Simulation summary

Cs2RbAsF6 (space group Fm-3m) was studied in MS-PBEl, where its volume per atom equals 22.6 Å^3/atom.
Within PET-MAD-S 1.6 (machine-learned potential), RaAgSF (space group P4/nmm) is found to have a volume per atom of 23.1 Å^3/atom.
HfZr3Co4Fe4In4 (space group P-43m) was studied in MACE-MPA-0 (machine-learned potential), where its volume per atom equals 15.8 Å^3/atom.
Within N12, KB6 (space group Pm-3m) is found to have a volume per atom of 10.6 Å^3/atom.
Ti2FeIr2CuGa2 (space group P-4m2) (-1.5% isotropic strain within the (001) plane) was studied in MACE-MPA-0 (machine-learned potential), where its volume per atom equals 13.6 Å^3/atom.
Within r²SCAN, HfPd6Ag (space group Amm2) is found to have a volume per atom of 15.7 Å^3/atom.
Within HSE06, CaSF (space group C2/m) is found to have a volume per atom of 19.0 Å^3/atom.
Within GFN1-xTB (tight binding), Sn3Ge2Si7 (space group P3m1) (+2% isotropic strain within the (11-20) plane) is found to have a volume per atom of 25.2 Å^3/atom.